Computed values

Calculations on Zn adatom on a freestanding 2H-WS2 monolayer with rev-vdW-DF2 (remark: not checked against measurements) yield a binding energy of the free neutral atom to the sheet (positive if bound) of 0.15 eV.

Calculations on Nb adatom on a freestanding 2H-WSe2 monolayer with rev-vdW-DF2 (remark: the same atoms are lower as another defect; not checked against measurements) yield a binding energy of the free neutral atom to the sheet (positive if bound) of 2.02 eV.

With r²SCAN+rVV10, we obtain for palladium adatom on free-standing single-layer 1T-ZrS2 (remark: not checked against measurements) a binding energy of the free neutral atom to the sheet (positive if bound) of 3.95 eV.

With rev-vdW-DF2, we obtain for Au adatom on a freestanding WSi2N4 monolayer (remark: not checked against measurements) a binding energy of the free neutral atom to the sheet (positive if bound) of 0.43 eV.

Calculations on an adatom of K on free-standing monolayer 1T-HfSe2 with rev-vdW-DF2 (remark: depends on the cell's size; not checked against measurements) yield a binding energy of the free neutral atom to the sheet (positive if bound) of 2.58 eV.

Calculations on a single-atom F adsorbate on the Se face of unsupported Janus 2H WSSe monolayer with rev-vdW-DF2 (remark: a carrier spreads over the cell; its spin or shape changed in this method; not checked against measurements) yield a binding energy of the free neutral atom to the sheet (positive if bound) of 1.94 eV.

Calculations on an adatom of N on free-standing monolayer 1T-PtS2 with HSE06 (remark: the same atoms are lower as another defect; not checked against measurements) yield a binding energy of the free neutral atom to the sheet (positive if bound) of 2.00 eV.

Calculations on an adatom of H on free-standing monolayer BiOCl with rev-vdW-DF2 (remark: the same atoms are lower as another defect; not checked against measurements) yield a binding energy of the free neutral atom to the sheet (positive if bound) of 0.12 eV.

With rev-vdW-DF2, we obtain for cobalt adatom on free-standing single-layer 1T-HfS2 (remark: depends on the cell's size; not checked against measurements) a binding energy of the free neutral atom to the sheet (positive if bound) of 3.99 eV.